First-principles data

1. the gas-phase ligand exchange HfF4 + SiH2Cl2 → HfHF3 + SiHCl2F: CCSD(T)//ωB97X-D3(BJ) (remark: not checked against measurements) ΔHr(T = 298 K) 70.6 kJ mol⁻¹
2. two-atom system of uncharged Na and Zn in free space, lowest electronic state identified: scalar-relativistic r2SCAN energy separation of the two lowest-lying electronic configurations found at an internuclear distance of 1.8 Å 0.19 eV, energy separation of the two lowest-lying electronic configurations found at an internuclear distance of 2 Å 0.37 eV, energy separation of the two lowest-lying electronic configurations found at an internuclear distance of 2.2 Å 0.56 eV, energy separation of the two lowest-lying electronic configurations found at an internuclear distance of 2.4 Å 0.74 eV, energy separation of the two lowest-lying electronic configurations found at an internuclear distance of 2.6 Å 0.91 eV
3. Lu-substituted GaN in the layered hexagonal phase, kept flat, with Lu at 25% cation-site occupancy, fully relaxed Ga36Lu12N48 supercell, one special quasi-random structure: r2SCAN+rVV10 cell volume normalized per cation site 24.20 Å3, axial ratio c/a 1.354
4. CCCC adsorbed on NiAl(110) exposing both Al and Ni atoms: rev-vdW-DF2 shortest C-Al distance (adsorbate C, surface Al) 1.99 Å, shortest C-Ni distance (adsorbate C, surface Ni) 2.05 Å, largest C-C bond length inside the adsorbate 1.35 Å
5. gaseous AuMe3(PMe3), name: trimethyl(trimethylphosphine)gold: binary-encounter-Bethe (BEB) theory on Hartree-Fock orbitals with an ωB97M-V threshold (remark: not checked against measurements; Hartree-Fock's electronic state may differ from DFT's) electron-impact ionization rate constant (Maxwellian EEDF, Te = 2 eV) 8.4e-16 m³/s, electron-impact ionization rate constant (Maxwellian EEDF, Te = 3 eV) 5.8e-15 m³/s, electron-impact ionization rate constant (Maxwellian EEDF, Te = 5 eV) 3.6e-14 m³/s, electron-impact ionization rate constant (Maxwellian EEDF, Te = 10 eV) 1.8e-13 m³/s
6. 180° polarization domain wall on (11-20) in wurtzite-structure Al0.750Ga0.250N, armchair inversion domain boundary, single random configuration of 240 sites: HSE06 on r2SCAN+rVV10 geometries (remark: not checked against measurements) domain wall energy per unit area 314 mJ/m², mean barrier for uniform one-step translation of the domain wall without kinks or nuclei 308 mJ/m²
7. hexagonal gallium(III) nitride, interstitial Ti (Ti_i), charge +2, spin 1, about C3v symmetry, nucleus: Ti with 6 N at 2.12 to 2.34 Å and 6 Ga at 2.34 to 2.65 Å, part of the defect and with the most spin: r2SCAN on HSE06 geometries (remark: not checked against measurements) e²qQ/h of ⁴⁷Ti 33.6 MHz
8. the gas-phase reaction Hf(N(CH3)2)3Cp + SiH3OH → Hf(N(CH3)2)3(OSiH3) + CpH, second reactant: a molecular model of a lone silanol, in its smallest model; surface modeled: silica: transition-state theory with Eckart tunneling on PBE0-D3(BJ)//ωB97X-D3(BJ) (remark: not checked against measurements) log₁₀ of the rate coefficient in cm³ molecule⁻¹ s⁻¹ at 100 °C in the high-pressure limit -20.7, log₁₀ of the rate coefficient in cm³ molecule⁻¹ s⁻¹ at 200 °C in the high-pressure limit -19.7, log₁₀ of the rate coefficient in cm³ molecule⁻¹ s⁻¹ at 300 °C in the high-pressure limit -18.9, log₁₀ of the rate coefficient in cm³ molecule⁻¹ s⁻¹ at 400 °C in the high-pressure limit -18.3
9. rutile titania (P4_2/mnm, no. 136), Pb-for-Ti substitution (PbTi): DFT-r2SCAN (remark: this charge state isn't settled) minimum Pb–O interatomic distance in charge state +2 2.10 Å, displacement of Pb from the lattice site in charge state +2 0.10 Å
10. β-Si3N4(0001) with 6.0 NH2 and 6.0 NH per nm², band of the rock of CH3 bonded to Si (the highest in wavenumber of 3 such; 3 modes per cell) at the reacting site after the step N-H* + SiMe3Cl → N-SiMe3* + HCl, 1.5 nm² cell: DFT-PBEsol (remark: such values missed their lab check in r2SCAN+rVV10; the product may have lower forms) intensity-weighted centroid of the harmonic frequencies 831 cm^-1
11. bare (110) face of molybdenum, reaction GaMe3 → C3H8Ga* + H* (by C-H scission; GaMe3 = trimethylgallium) at a full inhibitor layer of butanethiol (bound by BuSH → C4H9S* + ½ H2; 5.9 per nm²), less one molecule per cell,, lateral cell area 1.54 nm², under 10 Pa of gas: transition-state theory on r2SCAN+rVV10 (remark: not checked against measurements; assumes that the H is carried off; from a constrained structure, not a true saddle; other bonds change too; the top may be a constrained point on the way into the layer; with estimated vibrations) log₁₀ of the net reaction rate per surface site (s⁻¹) at 150 °C, side reactions ignored -8.4, log₁₀ of the net reaction rate per surface site (s⁻¹) at 250 °C, side reactions ignored -6.8, log₁₀ of the net reaction rate per surface site (s⁻¹) at 350 °C, side reactions ignored -5.7
12. bare (111) face of copper, inhibitor layer of p-toluidine (bound by toluidine → C7H8N* + ½ H2), 1.48 nm² supercell: r2SCAN+rVV10 (remark: this method missed its lab check on layers' densities and losses) differential reaction energy per molecule between coverages of 0 and 0.7 nm⁻² -0.64 eV, differential reaction energy per molecule between coverages of 0.7 and 1.3 nm⁻² -0.56 eV, differential reaction energy per molecule between coverages of 1.3 and 2 nm⁻² -0.51 eV, differential reaction energy per molecule between coverages of 2 and 2.7 nm⁻² -0.37 eV, differential reaction energy per molecule between coverages of 2.7 and 3.4 nm⁻² -0.59 eV, differential reaction energy per molecule between coverages of 3.4 and 4 nm⁻² -0.50 eV
13. AlMe2Cl adsorbed on α-cristobalite SiO2(101) with 2.4 OSiMe3 and 2.4 OH per nm², molecular adsorption, coverage 0.61 nm⁻²: rev-vdW-DF2//r2SCAN+rVV10 (remark: not checked against measurements; distant slab atoms move, so it may depend on the cell's size; one of several forms of this termination) adsorption energy referenced to ½ [Me2AlCl]2 -0.35 eV
14. gas-phase reaction CoCp(C2Me2)(CO) → CoCp(CO) + butyne, C2Me2: 2-butyne, butyne: 2-butyne: ωB97M-V//PBE0-D3(BJ) (remark: this method missed its lab check; unsure, as CCSD(T) disagrees) bond dissociation energy at 298 K (as an enthalpy) 72.4 kJ mol⁻¹, reaction Gibbs energy, ΔrG, at T = 298 K and p = 1 bar 16 kJ mol⁻¹, reaction Gibbs energy, ΔrG, at T = 500 K and p = 1 bar -22 kJ mol⁻¹, reaction Gibbs energy, ΔrG, at T = 700 K and p = 1 bar -60 kJ mol⁻¹
15. gas-phase dissociative electron attachment e⁻ + In(hfac) → In⁻ + hfac, hfac: hexafluoroacetylacetonato: B2GP-PLYP-D3(BJ)//ωB97X-D3(BJ) (remark: not checked against measurements; an atom's spin-orbit lowering may be too small) Eth (thermochemical, 0 K) 4.27 eV
16. amorphous InGaZnO4 (cooled at 3 K/ps): DFT-r2SCAN (remark: a learned potential made the glass) mean q_Bader(In) 1.95 e, mean q_Bader(Ga) 1.94 e, mean q_Bader(Zn) 1.31 e, mean q_Bader(O) -1.30 e